Simulation summary

With BEEF-vdW, we obtain for tetragonal vanadium gallium carbide V6Ga2C [I4/mmm] (remark: doubtful: the cell's symmetry or starting geometry may have kept it from a lower structure) a N(E) within ~0.2 eV of EF of 0.858 states/eV per atom.